Computed values

With r²SCAN, initial state alone, we obtain for Ag4TeSeS6 (Cm) (element: S) a mean initial-state S 2p3/2 core-level binding energy of 162.06 eV and a range of initial-state S 2p3/2 binding energies across sites of 2.71 eV.